{"compound": "CsV2P2", "space_group": "I4/mmm", "method": "PET-OMat-S (machine-learned potential)", "remark": "without LO-TO splitting", "ω_max(Γ) [cm^-1]": 378}